PBE+D3(BJ) predicts that NbMoSe3S (space group #156) ((0001)-plane biaxial strain: +3%, cell clamped out of plane) has a mean nearest-neighbour distance of 2.541 Å, a distance from sulfur to the closest atom in its first coordination shell of 2.476 Å and a d_max from S to its first coordination shell of 2.476 Å.
DFT-PBEsol gives Y2SrTiO6 (space group #155) (pressure: 2 GPa) a cell volume per atom of 14.3 Å^3/atom.
DFT-PBEsol predicts that ordered Hg0.5Zn0.5Se0.5Te0.5 (space group #156) (-1.5% (11-20) biaxial strain) (remark: without LO-TO splitting) has a highest phonon wavenumber at q = 0 (without LO–TO splitting) of 212 cm^-1.
MACE-MPA-0 (machine-learned potential) predicts that ordered Mg0.25Cd0.5Zn0.25O (space group #38) has a cell volume per atom of 14.5 Å^3/atom.
r²SCAN+D3(BJ) gives ZrSnS2Se2 (space group #8) ((100)-plane biaxial strain: +2.4%, cell clamped out of plane) a strain energy of 11.56 meV/atom and an avg. in-plane stress (+ = tension) of 3.027 GPa.
In the lab, PbTe (Fm-3m) at ambient pressure shows a C12 of 7.7 GPa (single crystal, 298 K, adiabatic) and a Poisson's ratio of 0.26. In the lab, PbTe (altaite, Fm-3m) at ambient pressure shows a C11 of 105.3 GPa (298 K) and a C44 of 13 GPa (298 K). In the lab, PbTe (cubic, Fm-3m) at ambient pressure shows a shear modulus of 22 GPa (polycrystal, 293 K). In the lab, PbTe (rock salt, Fm-3m) at ambient pressure shows a Young's modulus of 54.1 GPa (ultrasonic sound velocity). PET-OMat-S (machine-learned potential) predicts that lead(II) telluride (space group #225) (pressure: 4 GPa) has a G_VRH of 20.19 GPa, a Hill Young's modulus E_H of 53.54 GPa, an elastic stiffness c11 of 132.0 GPa, an elastic stiffness c12 of 10.80 GPa, an elastic stiffness c44 of 7.54 GPa and a Poisson's ratio ν_H in the Hill approximation of 0.326.
DFT (r2SCAN) predicts that ZnIr (space group #221) has a N(E) within ~0.2 eV of E_F of 0.831 states/eV per atom, a mean Fermi speed of 4.992 10⁵ m/s, a G_VRH of 89.92 GPa, a Hill Young's modulus E_H of 238.0 GPa, an elastic stiffness c11 of 295.3 GPa and an elastic stiffness c12 of 188.9 GPa.
PBE+D4 gives a nanosheet of gallium(II) selenide a conduction-band effective mass of 0.16 m₀.
PET-MAD-S 1.6 (machine-learned potential) predicts that titanium orthosilicate (space group #65) has a cell volume per atom of 9.1 Å^3/atom.
Measurements on MoSi2 (I4/mmm) find a Poisson's ratio of 0.17 (298 K, approximate value) and a Debye temperature of 684 K. DFT (r2SCAN) predicts that β-molybdenum disilicide (space group #180) has an elastic stiffness c33 of 448.3 GPa, an elastic stiffness c44 of 156.1 GPa, a Poisson's ratio ν_H in the Hill approximation of 0.202, a polycrystalline longitudinal sound velocity of 8.349 km/s, a polycrystalline transverse sound velocity of 5.101 km/s and an elastic Debye temperature θ_D of 707.9 K.
PBE+rVV10L predicts that a sheet of SnSSe (remark: without LO-TO splitting) has a highest phonon wavenumber at q = 0 (without LO–TO splitting) of 324 cm^-1.
DFT-PBEsol gives W3Ni2Al4 (space group #21) (pressure: 7.5 GPa) a cell length a of 4.650 Å, a lattice parameter b of 7.961 Å, a cell length c of 6.599 Å, a volumetric mass density of 10.56 g/cm³, a mean nearest-neighbour distance of 2.506 Å and a distance from tungsten to the closest atom in its first coordination shell of 2.478 Å.